Simulation summary

formula	space group	case	functional	adsorption energy of whole NH3 in RPBE [eV]
La4Zn3Bi8(101) surface	I-42m, tetragonal	-	RPBE	-0.67
Fe4CoGe2(0001) surface	R-3m, rhombohedral	-	RPBE	-0.64
Cu2InGaO4(10-10) surface	P-3m1, trigonal	-	RPBE	-0.58
CaCuGe3	Cmmm	(131) surface	RPBE	-0.60
Hf3ZrO(001) surface	C2/m, monoclinic	-	RPBE	-0.73
hexagonal MoP(10-11) surface	-	-	RPBE	-0.71
Ba4Ga3Si(001) surface	Pmm2, orthorhombic	-	RPBE	-0.39
CoNi2(110) surface	Immm, orthorhombic	-	RPBE	-0.43
Hf3Mn2Ga6(011) surface	Pmmn, orthorhombic	-	RPBE	-0.89
Li3Ca2(111) surface	Fdd2, orthorhombic	-	RPBE	-0.63
Sc2Ge3(011) surface	Immm, orthorhombic	-	RPBE	-0.67
LiSc3Te4(100) surface	I4/mmm, tetragonal	-	RPBE	-0.68
gersdorffite-P213 (NiAsS)	-	(100) facet	RPBE	-0.13
Au2AsP2(111) surface	C2/m, monoclinic	-	RPBE	-0.77
BaCe2O4	Pnma	(001) surface	RPBE	-0.51
CaCuSn3(131) surface	Cmmm, orthorhombic	-	RPBE	-0.65